compound	space group	method	remark	mean electron effective mass [electron masses]
Li4NI	R-3m	DFT-PBEsol	-	0.37
Cd3HgS3Te	R3m	r2SCAN+rVV10	-	0.09
Rb2MgGeTe4	I-42m	DFT-PBEsol	-	0.36
Sn3S4Se2	C2/m	r2SCAN+rVV10	doubtful	0.40
H5NI2	Imm2	DFT (LDA)	-	0.29
Ba2TiGeO6	Fm-3m	DFT-r2SCAN	doubtful	2.39
LuScAs2O8	I-4m2	mBJ	-	0.89
Al2SiS	I-42d	DFT-PBEsol	-	0.32
Zr3Si3N8	R-3m	DFT-r2SCAN	-	0.52
Na4AuI2Cl	P2/m	DFT-PBEsol	-	0.36
ordered Cs0.5K0.5Br	Fm-3m	DFT-r2SCAN	-	0.34
BiSeI (bismuth selenoiodide)	P6_3mc	optB86b-vdW	-	0.68
Cs2AgRhCl6	Fm-3m	TASK	-	0.52
Ag2GaBS4	I-4	DFT-r2SCAN	-	0.22
BaGeF6 (barium hexafluorogermanate)	R-3	HSEsol+SOC	-	0.57
PbB2HfO6	R-3	DFT-PBEsol	-	0.68
KAgCdS2	P2/c	DFT-r2SCAN	-	0.47
NaAuH2	R-3m	DFT-PBEsol	-	0.23
Mg3Hf2TiIr3Ga3	Imm2	DFT-PBEsol	doubtful	1.70
LiTiRhGe	F-43m	DFT-r2SCAN	-	0.79
CsSnSbBr6	P312	PBEsol+D3(BJ)	-	0.65
Rb2LiTcO4	I-4	DFT-PBEsol	-	1.80
Al3As3Si3SeS2	P31m	r2SCAN+D3(BJ)	-	0.51
MgHg2Te3	Imm2	PBEsol+D3(BJ)	-	0.04